DFT results

## GaSb, H_Sb
DD-RSH-CAM results
remark: a charge may not be stable; a further charge may be stable
highest stable defect charge state: 2 e

## amorphous SiO2 with 4.1 OH per nm², etch step (*O)2SiF2 + HF(g) → (*O)SiF3 + *OH (HF breaking the Si-O back bond, with a neighbouring group of the surface as the proton's relay; once the site has reacted with 1 HF), at a site where one Si atom starts bonded to F at 1.57, F at 1.57, O at 1.61, O at 1.61 Å, 1.45 nm² cell
transition-state theory on HSE06-D3(BJ)//r²SCAN+rVV10 results
remark: r2SCAN+rVV10 missed its lab check on barriers; a higher saddle may lie on the way; one patch of a glass that a learned potential made; one site of one small amorphous model; the surface is metastable, as it has a lower form
log10 of the pseudo-first-order rate constant in s⁻¹ per free site, from the gas at 1 Torr and 250 °C: -10.1
log10 of the pseudo-first-order rate constant in s⁻¹ per free site, from the gas at 1 Torr and 600 °C: -5.4
log10(k/s⁻¹) from the adsorbed state at 25 °C: -20.8
log10(k/s⁻¹) from the adsorbed state at 250 °C: -7.1
log10(k/s⁻¹) from the adsorbed state at 600 °C: 0.2

## an isolated pair of neutral Ne and Cr atoms, lowest electronic state found
scalar-relativistic r²SCAN results
energy of the next electron configuration found above the lowest at 0.6 Å separation: 0.15 eV
energy of the next electron configuration found above the lowest at 0.7 Å separation: 0.21 eV
energy of the next electron configuration found above the lowest at 0.8 Å separation: 0.46 eV
energy of the next electron configuration found above the lowest at 0.9 Å separation: 0.51 eV
energy of the next electron configuration found above the lowest at 1 Å separation: 0.32 eV
energy of the next electron configuration found above the lowest at 1.4 Å separation: 0.67 eV

## the reaction HF* → F* + H* on Mo(110) precovered with 10.7 O per nm², 1.12 nm² cell
r²SCAN+rVV10//rev-vdW-DF2 results
remark: the same calculation in rev-vdW-DF2 missed its lab check on clean surfaces' barriers; the layer has a lower arrangement that the search missed
activation barrier relative to the adsorbed reactant: 0.74 eV
transition-state energy referenced to the vapor-phase reactant: 0.20 eV
change in transition-state energy from the clean surface, with both energies relative to the gas: 0.49 eV

## a-InGaZnO (In:Ga:Zn = 1:3:6), In atom (neighbours O at 2.05, 2.09, 2.14, 2.18 and 2.20 Å; nearest metal Zn at 2.92 Å; 5.15 Å from the defect) at an O vacancy (charge +1; the missing O was bonded to 1 In, 2 Ga and 1 Zn; nearest metals Ga at 1.7 Å, Zn at 2.2 Å, In at 2.6 Å, Ga at 2.8 Å and Ga at 3.1 Å)
r²SCAN results
remark: not checked against measurements; a learned potential made the glass; this method's Ga and In couplings were 30 to 70% too small in two measured radicals; the isotropic part lacks core polarization; this form is never the stable one in HSE06
isotropic hyperfine constant A_iso of ¹¹⁵In: 61.8 MHz
weakest principal hyperfine coupling to the indium-115 nucleus: 59.5 MHz
middle eigenvalue of the In-115 hyperfine matrix (ordered by magnitude): 60.1 MHz
¹¹⁵In A-tensor principal value (largest by absolute value): 65.6 MHz

## CaNiGe [P4/nmm, tetragonal], structure optimized with r2SCAN
r²SCAN + Boltzmann transport with a constant relaxation time results
remark: this method missed its lab check on Hall coefficients for a constant mean free path; so anisotropic that a polycrystal's value can lie far from the mean
ordinary Hall effect (OHE) coefficient in a weak a-axis magnetic field at 295 K (negative for electrons): 2.11 ×10⁻¹⁰ m³/C
RH (ordinary, B → 0, B ∥ c, T = 295 K, negative if electron-like): 2.00 ×10⁻¹⁰ m³/C
ordinary RH at 295 K (low-field limit, directional average, negative if electron-like): 2.07 ×10⁻¹⁰ m³/C

## amorphous Al2O3 network, reaction Al-O + H2 → Al-H + H-O of one molecule with one Al-O bond, one 1.83 Å bond screened for low saddle-point and product energies, nearest neighbours 5 O for the attacked Al and 3 Al for the leaving O, whose remaining bonds lie 118° and 148° from this one
rev-vdW-DF2 on r²SCAN+rVV10 geometries results
remark: barely checked against measurements; a learned potential made the glass; other bonds change too; probably about 0.2 eV too low, to judge by coupled cluster on molecules; the search is unsure in glasses with a metal
E_act with respect to the molecule's most favorable state next to the bond: 0.28 eV

## strontium-doped wurtzite Zn0.67Mg0.33O (4.17% of cation sites), zero external stress, random alloy modelled by one Zn30Mg16Sr2O48 SQS
LDA results
remark: not checked against measurements
electromechanical coupling factor kt²: 13.9 %

## hydroxylated monoclinic ZrO2(-111), with 4.5 bridging OH per nm², reaction O-H* + Hf(NO3)4 → O-Hf(NO3)3* + HNO3, 1.33 nm² cell
rev-vdW-DF2//r²SCAN+rVV10 results
remark: r2SCAN+rVV10 missed its lab check on barriers; a higher saddle may lie on the way; a lower path may exist; the saddle may be that of another motion
saddle-point energy relative to the isolated reactants: -1.54 eV

## PhEt adsorbed on Ru(10-15), PhEt: ethylbenzene
r²SCAN+rVV10//rev-vdW-DF2 results
remark: the same calculation in rev-vdW-DF2 missed its lab check
adsorption energy (negative values indicate binding): -3.17 eV
formation energy w.r.t. CH4(g) + H2(g): 5.41 eV

## Ti2N [P42/mnm, tetragonal], Cu_i
RPBE on r²SCAN geometries results
remark: not checked against measurements
E_sol(Cu) vs. bulk Cu: 3.33 eV

## molybdenite (MoS2) [P63/mmc, hexagonal], C_S-N_S, polytype 2H, measured unit-cell dimensions, charge q = -1
r²SCAN results
q_Bader(Mo) averaged over 3 atoms 1.9 Å from the defect center: 1.43 e
q_Bader(S) averaged over 11 atoms 3.5 Å from the defect center: -0.66 e

## reaction Ti(CH3)2Cp2* → Ti(cyclo[CCHCHCHCH])(CH3)2(Cp)* + H* on Al-terminated Al3Ti(110) precovered with 2.7 CH3CH(CH2)CH3 per nm², supercell area of 1.87 nm²
RPBE//rev-vdW-DF2 results
remark: the program warned about an electronic state; an adsorbed state may be short-lived; it may split as it lands; the barrier may be too high, as the path starts above the reactants' lowest state; the reactant is unbound in this method, so this means little
activation barrier relative to the adsorbed reactant: 2.10 eV

## one substitutional boron atom on the molybdenum sublattice 1.2 Å below the hexagonal MoSi2(10-11) surface terminated by silicon, B shifts off the site during geometry optimization
rev-vdW-DF2 results
remark: this method missed its lab check on pure metals; a host atom moved far off its site; metastable, as the impurity lies lower away from the site; reference state: metastable, as the impurity lies lower away from the site
seg. energy (ref. like site at depth 4.6 Å, negative favors this site): -1.75 eV

## NiAl [Pm-3m, cubic], C trapped at a vacancy of Ni, C coordinated by 1 Ni and 4 Al
r²SCAN results
shortest C-Ni interatomic distance: 1.95 Å
shortest C-Al interatomic distance: 2.00 Å
off-center displacement of C from the vacancy at the nearest ideal Ni site: 1.13 Å

## the aqueous equilibrium [WF6(H2O)] + F⁻ ⇌ [WF7]⁻ + H2O
PBE0-D3(BJ)/SMD//B3LYP-D4 with no outer waters results
remark: the same calculation in ωB97M-V/SMD missed its lab check; the method's mean absolute error on like measurements is 8.8 log units
log10 K_assoc at T = 25 °C: 24.7

## hydroxylated m-HfO2(-111) slab with 2.3 singly coordinated and 2.3 bridge-bonded OH groups per nm² of surface, Ru atom (in C5H5Ru; bonded to 5 C, and to 3 O and Hf of the surface) of the adsorbed product of the step O-H* + RuCp2 → O-Ru(C5H5)* + CpH, surface concentration Γ = 0.76 nm⁻²
PBEsol ΔSCF on r²SCAN+rVV10 geometries results
remark: not checked against measurements; the product may have lower forms; less sure for a transition metal in a compound
core-level Ru 3d5/2 binding-energy shift (relative to Ru bonded to 10 C in gaseous RuCp2): 0.06 eV

## CH2NCH2 adsorbed on Ni/Si-terminated NiSi(111)
rev-vdW-DF2 results
sum of net atomic Bader charges over the adsorbate: -1.64 e
ΔΦ upon adsorption (1 adsorbate per 1.16 nm²): -0.40 eV
harmonic ν_max of the adsorbate: 3006 cm⁻¹

## amorphous Si3N4 with 4.3 NH2 and 4.3 NH per nm², reaction MoO2Br2 → MoO2Br2* (in which the surface's Si-N bond parts) at a full inhibitor layer of acetic acid (bound by AcOH + NH2* → C2H3O2* + NH3; 4.3 per nm²), less one molecule per cell,, 1.16 nm² cell, gas at 10 Pa
transition-state theory on r²SCAN+rVV10 results
remark: not checked against measurements; its edge-sharing tetrahedra may be unusually reactive; one patch of a glass that a learned potential made; the slab has a lower form; with estimated vibrations
log10(A / s⁻¹) for the reaction from the adsorbed state at 400 °C: 12.8
log k (base 10, k in s⁻¹) for the surface reaction from the adsorbed state at 400 °C: 3.8

## reaction [Hf(OH)4(H2O)2] + HNO2 ⇌ [Hf(NO2)(OH)3(H2O)2] + H2O in aqueous solution, ligand, in any protonation state: nitrite
DLPNO-CCSD(T)/CBS//B3LYP-D4 plus ωB97M-V/SMD solvation with no outer waters results
remark: not checked against measurements, and ωB97M-V/SMD's mean absolute error on binding constants is 8.1 log units
log K at 25 °C: 4.1

## LaRu2Si2 [I4/mmm, tetragonal], structure optimized with r2SCAN
GGA-PBEsol results
specific Sharvin conductance, (001) plane: 0.642 ×10¹⁵ S/m²
specific Sharvin conductance, (100) plane: 0.349 ×10¹⁵ S/m²
specific Sharvin conductance, (110) plane: 0.370 ×10¹⁵ S/m²
specific Sharvin conductance, (101) plane: 0.409 ×10¹⁵ S/m²
specific Sharvin conductance, (111) plane: 0.377 ×10¹⁵ S/m²

## amorphous CaMgSi2O6, reaction Ca-O + H2O → Ca-OH + H-O of one molecule with one Ca-O bond, at one 2.27 Å bond picked as typical, with the attacked Ca bonded to 6 O, and the leaving O to 1 Si and 2 Ca at angles of 117° and 135° to the bond
transition-state theory on r²SCAN+rVV10 results
remark: not checked against measurements; a learned potential made the glass; other bonds change too; may be several orders of magnitude too high; the search is unsure in glasses with a metal; includes the molecule's move from another atom, where it may react more easily; the attacked bond doesn't fully break; no tunnelling or back reaction
log10 rate coefficient (s⁻¹, molecule already at the bond, 25 °C): -19.3

## AlH(CH3)/θ-CuAl2(001) (Al-terminated)
r²SCAN+rVV10//rev-vdW-DF2 results
remark: the same calculation in rev-vdW-DF2 missed its lab check
formation energy referenced to solid aluminum and CH4 gas: 0.04 eV

## a-InGaZnO (In:Ga:Zn = 5:1:3), In atom (bonded to 5 O at 2.07 to 2.17 Å), quenched sample no. 1, free of defects
HSE06 on r²SCAN geometries results
remark: such values missed their lab check, which had only other elements; a learned potential made the glass
quadrupole coupling constant C_Q of ¹¹⁵In: 229 MHz

## amorphous Si2N2O (1.7 NH2/nm², 3.4 OH/nm², 3.4 NH/nm²), reaction O-H* + Si3H8 → O-SiH(SiH3)2* + H2, 1.18 nm² periodic slab, gas held at 10 Pa
transition-state theory on optB88-vdW//r²SCAN+rVV10 results
remark: r2SCAN+rVV10 missed its lab check on sticking probabilities; its edge-sharing tetrahedra may be unusually reactive; one patch of a glass that a learned potential made; the slab has a lower form
Arrhenius Ea of the reaction from the adsorbed state at 250 °C: 1.34 eV
log k (base 10, k in s⁻¹) for the surface reaction from the adsorbed state at 250 °C: -0.4
common logarithm of the rate coefficient for the reverse process (per second) at 250 °C: -6.4
base-10 logarithm of the reactive sticking coefficient, 250 °C: -11.9

## Si(111) with one H bonded to every outermost Si atom, etch step (*Si)GeCl3 + HF(g) → *SiH + GeCl3F(g) (HF breaking the last Ge-Si back bond), 1.15 nm² supercell
r²SCAN+rVV10 results
new silicon–hydrogen bond length in the product: 1.50 Å

## bare TiN(100), Al atom (bonded to 2 C and Cl, and to N of the surface) of intact adsorbed AlMe2Cl, coverage 0.86 per nm²
RPBE ΔSCF on r²SCAN+rVV10 geometries results
remark: not checked against measurements
Al 2p3/2 core-level shift with respect to Al bound to 2 C and Cl in gaseous dimethylaluminum chloride, after addition of the adsorbate-free surface work function: -3.74 eV

## rock salt GaN with Ge on 6.25% of the cation sites and compensating vacancies on 2.08% of the cation sites, stress-free, one quasi-random Ga44Ge3N48 cell
LDA results
remark: not checked against measurements
a lattice parameter: 4.181 Å

## TiCl4* on bixbyite In2O3(111) fluorinated to 10.1 F per nm², coverage 0.56 per nm², reacted: TiFCl4 (with F from the surface, on In and O)
r²SCAN+rVV10 results
remark: not checked against measurements; one of several forms of this termination; other products may be lower
ΔE_ads, reactive, from the gas phase (exothermic < 0): -1.98 eV

## wz-GaN:Mg,Zr with 25% Mg and 25% Zr as percentages of all cation sites, no applied stress, one SQS realization with cell contents Ga24Mg12Zr12N48, uniformly poled (one domain)
r²SCAN+rVV10 results
e33 (clamped-ion): -0.72 C m⁻²
e33 − e33^(0), with e33^(0) the clamped-ion term: 3.43 C m⁻²
C33 (clamped-ion): 345 GPa

## bare a-InGaZnO4, surface Zn atom (bonded to 3 O, and to F of the adsorbate; 1.6 Å below the adsorbate-free surface's top heavy atom) beside intact adsorbed WF6, surface concentration Γ = 0.86 nm⁻²
PBEsol ΔSCF on r²SCAN+rVV10 geometries results
remark: its lab check passed, but had no case like this; one small patch, and a learned potential made the glass; partly dissociated, with a bond stretched by over 18%; its calibration, in a metal, may not carry over; a bond of the surface opens
Zn 2p3/2 XPS peak position on a binding-energy scale zeroed at the adsorbate-free surface's vacuum level and calibrated with one measured line: 1027.42 eV

## amorphous oxide of Ga and Zn in the atomic ratio 1:2, 10 non-hydroxyl O atoms (those within 4 Å of the defect) at interstitial H (charge -1; as a hydroxyl; nearest metals Ga at 2.3 Å, Ga at 2.5 Å, Ga at 2.6 Å, Zn at 3.1 Å and Zn at 3.1 Å)
r²SCAN results
remark: not checked against measurements; a learned potential made the glass; metals trap two of the electrons, and in HSE06 such forms are almost never as stable as charge +1; without the cell's charged background, about 0.2 eV higher per unit of positive charge
average defect-induced change in the initial-state O 1s binding energy of the same atoms: -0.27 eV